Computed values

We ran PBEsol on Mg4SnGeSi2N8 [P1] and found that its average distance from Sn to its 4 nearest neighbors is 2.047 Å.

When Mg2Zn2SnSiO8 [Imm2] is calculated with PBE, the average distance from Sn to its 4 nearest neighbors is 1.965 Å.

When ordered Ge0.75Sn0.25 [Cm] is calculated with r²SCAN, the average distance from Sn to its 4 nearest neighbors is 2.614 Å.

We ran PBE on Si4SnGe3 [Fmm2] and found that its average distance from Sn to its 4 nearest neighbors is 2.607 Å.

We ran PBE on SnPb5Ge6Si8 [Pm] and found that its average distance from Sn to its 4 nearest neighbors is 2.618 Å and its average distance from Pb to its 4 nearest neighbors is 2.685 Å.

When La2Pt3AuSn3Si [P1] is calculated with PBEsol, the average distance from Sn to its 4 nearest neighbors is 2.687 Å.

When Sn2GeN4 [P21/m] is calculated with PBEsol, the average distance from Sn to its 4 nearest neighbors is 2.027 Å and the average distance from Ge to its 4 nearest neighbors is 1.872 Å.